Calculations on K2ZnCl4 (C2/m) with PBEsol yield an E_form of -1.60 eV/atom.
Calculations on Cu3CaTe4 (P-43m) with r2SCAN yield an E_form of -0.22 eV/atom.